First-principles data

At the vdW-DF2 level, NaAsS₂(001) surface in No. 15 (5.5 Å film) (remark: doubtful: it includes the strain energy of another functional's geometry) shows a surface energy of 0.17 J/m2.

According to DFT-PBEsol, the neutral Sb_Sc defect (next to 3 S and 3 Sb) in Sc₄SbS₃ in No. 194 (48-atom cell, from the pure elements) (remark: doubtful) has a defect formation energy of 3.23 eV.

According to PBEsol+DMFT, La₂Co₂GeSi in No. 99 has a largest lasting moment of a d shell in the paramagnet of 0.414 μB, a largest instantaneous moment of a d shell of 1.460 μB and a mass enhancement of the quasiparticles of 1.750.

According to r²SCAN+SOC, BaY₃Ru in No. 51 has a volume of 33.7 Å³/atom.

According to DFT-HSE06, the (10-11) surface of MoNi2 in P6/mmm (10.2 Å film) has a work function of 4.64 eV.

At the PBEsol+D3(BJ) level, In substituting for Ga (site 3 of 3) in Ga3AlP3As in Pmm2 (1 in 12) shows a theoretical widest gap near the Fermi level of 1.284 eV and a theoretical gap between filled and empty levels of 1.284 eV.

At the DFT-r2SCAN level, LuAlH₆ in No. 225 shows a theoretical band gap of 3.07 eV.

At the PBEsol+DMFT level, MnPd₃ in No. 194 shows a largest lasting moment of a d shell in the paramagnet of 4.112 μB and a largest instantaneous moment of a d shell of 4.190 μB.

At the vdW-DF3-opt2 level, Cu₅Al in No. 156 shows a density of states within about 0.4 eV of the Fermi level of 0.309 states/eV per atom.

At the DFT-r2SCAN level, Ta₃Mo(100) surface in No. 139 (6.9 Å film) shows a work function of 4.80 eV.

According to DFT-PBEsol, NiCuSb₂(112̄0) surface in No. 164 (6.1 Å film) has a theoretical band gap of 0.00 eV.

According to DFT-PBEsol, LaRhSiN(100) surface in No. 129 (7.9 Å film) has a density of states within about 0.2 eV of the Fermi level of 0.377 states/eV per atom.